monoclinic RuSc2GeSi (space group C2/m)
functional: r²SCAN
occupation n_4p per Ge atom: 3.2
Ge 4p-band center vs. EF (occupied states): -2.88 eV
occupation n_3p per Si atom: 2.9
Si 3p-band center vs. EF (occupied states): -3.71 eV

rhombohedral AuRb8I4Cl3 (space group R-3m)
functional: r2SCAN+rVV10
occupation n_4p per Rb atom: 6.0
centroid of the occupied Rb 4p PDOS (E_VBM = 0): -9.66 eV
occupation n_5d per Au atom: 10
centroid of the occupied Au 5d PDOS (E_VBM = 0): -1.07 eV
occupation n_5p per I atom: 5.7
centroid of the occupied I 5p PDOS (E_VBM = 0): -0.72 eV